Simulation summary

## bare (0001)-oriented cobalt surface, Cl atom (bonded to Ta) of intact adsorbed TaCl5, coverage 1.19 per nm²
r2SCAN ΔSCF on r2SCAN+rVV10 geometries results
remark: not checked against measurements
initial-state part of the Cl 2p3/2 shift (relative to Cl bonded to Ta in gaseous TaCl5, a mean over 5 such atoms, after adding the adsorbate-free surface's work function): -1.18 eV